Calculated properties

Task: estimate the r²SCAN result for a Ga atom (bonded to 5 O; 3.89 Å from the defect) at an O vacancy (charge 0; the missing O was bonded to 1 Ga and 2 Zn; nearest metals Ga at 1.4 Å, Zn at 1.5 Å, Zn at 1.8 Å, Ga at 3.3 Å and Ga at 3.4 Å) in amorphous GaZnO_x (Ga/Zn = 1/1) (remark: not checked against measurements; a learned potential made the glass; with the core hole its sign may differ).
Answer: initial-state Ga 1s core-level shift (CLS) from the mean Ga binding energy in the defect-free film -0.01 eV and initial-state ΔBE(Ga 1s) vs. the same atom without the defect -0.11 eV

Task: estimate the GGA-PBEsol result for a single Ta adatom on Ru(0001) under 1.5% of biaxial tension (remark: not checked against measurements).
Answer: E<sub>d</sub> (hopping, easiest direction) 0.526 eV